1. TlSe-type InGaTe2, under 1 GPa: r2SCAN unit-cell edge length a 8.398 Å, unit cell dimension c 6.735 Å, mass density 6.149 g cm⁻³, mean nearest-neighbour (NN) spacing 2.826 Å, shortest In–X distance (X in the first shell) 3.368 Å, distance from In to its farthest first-shell neighbor 3.537 Å
2. Be1 Se3 Zn2 [Imm2], using the BeZn2S3 cell parameters: HSE06 theoretical band gap Eg 3.2 eV